Calculated properties

Au$_{3}$Ca/a-Al$_{2}$O$_{3}$ interface | r²SCAN with HSE06 band edges (remark: a learned potential made the glass; doubtful) | hole barrier 4.49 eV
Tl$_{3}$Al/a-ZrO$_{2}$ interface | r²SCAN with HSE06 band edges (remark: a learned potential made the glass; doubtful) | hole barrier 4.187 eV
largely disordered Hf$_{3}$Au/a-Al$_{2}$O$_{3}$ interface, with 2 interfacial O atoms per nm² | r²SCAN with HSE06 band edges (remark: a learned potential made the glass; doubtful) | hole barrier 4.742 eV
crystalline Zr$_{3}$HfN$_{4}$/a-Al$_{2}$O$_{3}$ interface, with 7 interfacial O atoms per nm² | r²SCAN with HSE06 band edges (remark: a learned potential made the glass; doubtful) | hole barrier 3.58 eV
Fe3Os on amorphous SiO2 | r²SCAN with HSE06 band edges (remark: a learned potential made the glass; doubtful) | hole barrier 5.15 eV
BiNi/a-HfO$_{2}$ interface | r²SCAN with HSE06 band edges (remark: a learned potential made the glass; doubtful) | hole barrier 3.576 eV
largely disordered CdTl/a-HfO$_{2}$ interface, with 7 interfacial O atoms per nm² | r²SCAN with HSE06 band edges (remark: a learned potential made the glass; doubtful) | hole barrier 2.898 eV
amorphous Ga0.9Sr0.1O1.45 on GaN | r²SCAN with hybrid band edges (remark: a learned potential made the glass) | hole barrier 1.127 eV
PtY/a-ZrO$_{2}$ interface | r²SCAN with HSE06 band edges (remark: a learned potential made the glass; doubtful) | hole barrier 4.234 eV
Pb3Y on amorphous SiO2 | r²SCAN with HSE06 band edges (remark: a learned potential made the glass; doubtful) | hole barrier 5.095 eV
AgTi on amorphous ZrO2 | r²SCAN with HSE06 band edges (remark: a learned potential made the glass; doubtful) | hole barrier 4.083 eV
crystalline Mo3TiC4 on amorphous HfO2 | r²SCAN with HSE06 band edges (remark: a learned potential made the glass; doubtful) | hole barrier 3.698 eV